First-principles data

Q: What does RPBE give for the Σ3 symmetric tilt grain boundary with (112) boundary plane and [1-10] tilt axis in CsCl-type NiAl (pulled along its normal at 0 K with the lateral lattice held, 44-site bicrystal 4.0 Å across at its narrowest with boundaries 13 Å apart) (remark: not checked against measurements)?
A: The fractional change in ideal strength under tension relative to the perfect lattice pulled identically in its smallest cell is -14.0 %.